Computed values

DFT (r2SCAN) predicts that ordered Ba0.5Sr0.5Si2 (#62) (absolute temperature 300 K) has a κ_L along a in a single 100 nm grain of 0.74 W m⁻¹ K⁻¹, a lattice thermal conductivity along the b axis within a single 100 nm grain of 0.95 W m⁻¹ K⁻¹ and a c-axis lattice thermal conductivity of a single 100 nm grain of 0.71 W m⁻¹ K⁻¹.
r²SCAN+SOC predicts that 2H-MoS2 (remark: The undoped crystal's own electrons and holes change the coefficient by 10 μV/K or more up to 10¹⁸ per cm³ at 900 K, and the second set's often at heavier doping and lower temperature too. Those values hang on the gap, and on giving electrons and holes the same relaxation time. r2SCAN usually makes a gap too narrow. HSE06 gives these bands a gap of 1.46 eV) has an intrinsic conductivity normalised by the relaxation time τ at 600 K of 0.00049 ×10¹⁸ per Ω m s and an intrinsic conductivity normalised by the relaxation time τ at 900 K of 0.024 ×10¹⁸ per Ω m s.
r²SCAN+U gives MgMo2O2(PO4)2 (P-1) a vibrational contribution to the free energy at 50 K of 88 meV per atom, a vibrational contribution to the free energy at 100 K of 87 meV per atom, a vibrational contribution to the free energy at 200 K of 81 meV per atom, a vibrational contribution to the free energy at 298 K of 68 meV per atom, a vibrational contribution to the free energy at 600 K of -3 meV per atom and a vibrational contribution to the free energy at 1000 K of -150 meV per atom.
PBEsol+SOC predicts that hcp Hf (#194) has an unscreened plasma frequency of 4.1 eV, a root mean square electron velocity on the Fermi surface of 0.43 ×10⁶ m/s, an electronic density of states N(E_F) for both spin directions of 0.74 per eV per atom, an electron–phonon coupling constant λ of 0.42, an electron–phonon transport coupling constant λ_tr of 0.47 and a phonon energy at which the cumulative transport electron-phonon coupling reaches half its total of 11 meV. Experimentally, it has an electron–phonon coupling constant of 0.34 (by McMillan's formula, from Tc and Debye temperature, mu* = 0.13).